Computed values

crystal & symmetry & system & theory & remark & result \\
\hline
activated complex in the gas-phase protolytic reaction between SnCl2I2 and HI that yields SnClI3 and HCl & - & reaction path with spin multiplicity 1 & ωB97X-D3(BJ) & - & Sn-Cl distance (breaking bond) 2.51 Å; Mayer bond index of the breaking Sn···Cl bond 0.64; H-I distance (breaking bond) 1.90 Å; Mayer bond index of the breaking H···I bond 0.47; r_Sn–I (forming bond) 2.95 Å; MBO of the forming Sn–I bond 0.61 \\
dissociation of adsorbed WCl6 into adsorbed WCl5 and Cl on W-covered, Si-terminated tetragonal WSi2(112) (18.5 W nm⁻²) & - & lateral cell area: 1.24 nm² & harmonic transition-state theory on r2SCAN+rVV10//rev-vdW-DF2 & the same calculation in rev-vdW-DF2 missed its lab check on clean surfaces' barriers; an adsorbed state may be short-lived; it may split as it lands; the layer is metastable; only an estimate, as no saddle converged & log10(kf/s⁻¹) at 200 °C 11.5; log10(kf/s⁻¹) at 300 °C 11.7; log10(kf/s⁻¹) at 400 °C 11.8; log10 kb (s⁻¹ per site, unit coverages) at 300 °C -31.0 \\
Al2O3-covered GaN(0001) & - & Ga vacancy (charge -3; 6.1 Å into the GaN from the interface at the Ga face (0001) of GaN; nearest its centre are N at 2.1 Å, N at 2.1 Å and N at 2.1 Å) in a stack & PBEsol on HSE06 geometries & atoms' shifts narrowly missed their lab check; one small model of the interface; the glass has partly ordered & defect-induced initial-state ΔEB(N 1s) for one atom at a distance of 3.2 Å from the defect center -1.05 eV \\
pristine copper (111) substrate & - & surface Cu atom (bonded to 9 Cu, and to Si of the adsorbate; level with the adsorbate-free surface's top heavy atom; one of 2 alike) beside reacted SiH3(OH) (split into H3OSi (on Cu) and H (on Cu)), θ = 1.14 nm⁻² & PBEsol ΔSCF on r2SCAN+rVV10 geometries & its lab check passed, but had no case like this; other products may be lower & Cu 2p3/2 binding energy (referenced to the Fermi level, calibrated to one measured line) 932.86 eV; Cu 2p3/2 binding energy shift relative to the substrate peak 0.05 eV \\
amorphous In-Ga-Zn oxide (In:Ga:Zn = 1:1:2) & - & In atom (with a share of the trapped electrons; neighbours O at 2.14, 2.16, 2.18 and 2.32 Å; nearest metal Ga at 2.58 Å; 4.2 Å from the defect) at interstitial H (charge -1; as a hydroxyl; nearest metals Zn at 2.5 Å, Ga at 2.5 Å, Zn at 2.6 Å, Ga at 2.7 Å and Zn at 2.8 Å) & LAK on r2SCAN geometries & such values missed their lab check, which had only other elements; a learned potential made the glass; metals trap two of the electrons, and in HSE06 such forms are almost never as stable as charge +1; includes a lasting rearrangement of the glass & nuclear quadrupole interaction constant C_Q(¹¹⁵In) 249 MHz; quadrupole asymmetry parameter η 0.75 \\
p(2×2) asymmetric-dimer reconstruction of clean Ge(100) & - & Hf atom (bonded to 3 N and 5 C, and to Ge of the surface) of intact adsorbed HfCp(NMe2)3, θ = 0.78 nm⁻² & r2SCAN ΔSCF on r2SCAN+rVV10 geometries & not checked against measurements; partly dissociated, with a bond stretched by over 18%; less sure for a transition metal in a compound & initial-state part of the Hf 4f7/2 shift (relative to Hf bonded to 3 N and 5 C in gaseous HfCp(NMe2)3) 2.89 eV \\
O-site F in amorphous In-Zn mixed oxide ([In]:[Zn] = 2:1) & - & at an O site with original In–O bond lengths of 2.04, 2.05 and 2.11 Å & DD-PBE0 & a learned potential made the glass; not checked against measurements; one site in one model & Fermi level, counted upwards from the conduction band minimum, at which the ion takes two electrons and parts into a neutral O vacancy and a distant ion (charge +1) 0.14 eV \\
gas-phase dissociation Co(EtCp)(OH)⁺ → Co(EtCp) + OH⁺ & - & - & ωB97M-V//ωB97X-D3(BJ) & not checked against measurements; a ground state's spin is unsure & ΔE_diss(0 K) 9.49 eV \\
cleavage of AlH(CH3)2* into Al(CH3)2* and H* on NiAl(110) with Al/Ni termination and 3.7 preadsorbed Cp per nm² & - & lateral cell area: 1.64 nm² & RPBE//rev-vdW-DF2 & an adsorbed state may be short-lived; the layer rearranges into a higher form than its reference, and a lower one may exist & reverse activation barrier from the separately adsorbed products 0.06 eV \\
gas-phase dissociative ionization e⁻ + NbO(OH)(OiPr)2 → NbO(OiPr)2 + OH⁺ + 2 e⁻ & - & - & ωB97M-V//ωB97X-D3(BJ) & not checked against measurements & 0 K thermochemical limit for the reaction 18.06 eV \\
CH2C(C)CC* on Al/Ru-terminated RuAl(110) & - & - & r2SCAN+rVV10//rev-vdW-DF2 & the same calculation in rev-vdW-DF2 missed its lab check; the slab's lower magnetic state isn't used & ΔE_form (ref. CH4(g) and H2(g)) 6.78 eV \\
bare monoclinic ZrO2(001) & - & etch step Br2(g) → Br (on 1 O) + Br (on 2 Zr), with the surface's O-Zr and Zr-O formed, and O-Zr and Zr-O parted (Br2 breaking its Br-Br bond), 1.07 nm² cell & RPBE//r2SCAN+rVV10 & not checked against measurements; a higher saddle may lie on the way; the saddle covers only a later part of the step; the saddle covers only part of the step; the saddle may be that of another motion; the surface is metastable, as it has a lower form & reverse reaction barrier 0.37 eV \\
WC & P-6m2 & Ge on C's site & optB86b-vdW on r2SCAN geometries & not checked against measurements & defect formation energy of dissolved Ge, carbon chemical potential from diamond, Ge from its bulk 4.66 eV \\
entrance-channel complex of the gas-phase SnH2Cl2 + BH3 → SnH3Cl + BH2Cl exchange reaction & - & singlet state & r2SCAN-D4//ωB97X-D3(BJ) & not checked against measurements & ΔH(298 K) relative to separated reactants -70.3 kJ/mol \\
amorphous In-Ga-Zn oxide (In:Ga:Zn = 1:3:6) & - & O atom (neighbours Ga at 1.85 Å (which has 3 O), Zn at 1.96 Å (4 O), In at 2.14 Å (5 O); 3.1 Å from the defect) at an O vacancy holding one H (charge 0; as H on metal; the missing O was bonded to 1 Ga and 3 Zn; nearest metals Zn at 1.6 Å, Ga at 1.8 Å, Zn at 2.2 Å, Zn at 2.7 Å and Zn at 3.5 Å) & LAK on r2SCAN geometries & not checked against measurements; a learned potential made the glass; this form is never the stable one in HSE06 & ¹⁷O Fermi contact term -76.0 MHz; ¹⁷O hyperfine coupling Axx (smallest-magnitude principal value) -62.0 MHz; ¹⁷O hyperfine coupling Ayy (intermediate-magnitude principal value) -63.0 MHz; largest-magnitude ¹⁷O A-tensor principal component -104 MHz \\
monoclinic IGZO & P2/m & nearest-neighbor Mg_Zn–Li_Zn pair, Ga and Zn ordered in rows, charge 0, spin 1/2, about C1 symmetry, nucleus: Mg with 5 O at 1.97 to 2.17 Å, part of the defect, 4.1 Å from the atom with the most spin & DD-PBE0 on HSE06 geometries & - & e²qQ/h for ²⁵Mg -2.62 MHz; site spin magnetisation (Voronoi-cell integration) 0.000 electrons \\